Computed values

Compound; Space group; Functional; Elastic stiffness c44 [GPa]; νH; Longitudinal sound speed in the polycrystalline material [km/s]; Isotropic aggregate VS [km/s]; θD^el [K]
Ir3W; Pm-3m; PBEsol; 270.6; 0.248; 5.625; 3.255; 442.4